First-principles data

compound; space group; case; method; remark; result
PbCdSeTe; P1; Teᵢ[0] defect, calculated in a cell of 36 atoms; r2SCAN+rVV10; -; "calculated maximum gap around the Fermi energy 0.613 eV; calculated occupied-unoccupied gap 0.613 eV"
spinel cadmium indate; Fd3̄m; Mg(In) defect, Mg doping level: 25%; HSE06; -; "calculated maximum gap around the Fermi energy 2.264 eV; calculated occupied-unoccupied gap 0.000 eV; net spin magnetization integrated over the cell 1 μ_B; maximum local spin moment 0.132 μ_B"
CsKAgSb; P21/m; Ge substituting for Sb, 1 in 8; B1WC; -; "calculated maximum gap around the Fermi energy 1.208 eV; calculated occupied-unoccupied gap 1.208 eV; net spin magnetization integrated over the cell 1 μ_B; maximum local spin moment 0.234 μ_B"
In₇FeP₈; Fmm2; small pair separation; HSE12; -; "calculated maximum gap around the Fermi energy 0.959 eV; calculated occupied-unoccupied gap 0.959 eV"
CdZn₂SSe₂; I4̄m2; V(Se)[0] defect, calculated in a cell of 30 atoms; HSE06; -; "calculated maximum gap around the Fermi energy 2.339 eV; calculated occupied-unoccupied gap 2.339 eV"
trirutile nickel tantalate; -; Re(Ni) defect, substitution level 1/4; rMS-RPBEl; doubtful; calculated maximum gap around the Fermi energy 0.665 eV
BaO6Cl2; Fdd2; S substituting for O (site 2 of 3), 1 in 24; r2SCAN; doubtful: the cell isn't fully relaxed; "calculated maximum gap around the Fermi energy 3.611 eV; calculated occupied-unoccupied gap 3.611 eV"
Pt₂AgS₄; P2/m; As(S) defect (next to 2 Ag and 2 Pt), substitution level 1/16; MVS; -; "calculated maximum gap around the Fermi energy 0.421 eV; calculated occupied-unoccupied gap 0.421 eV"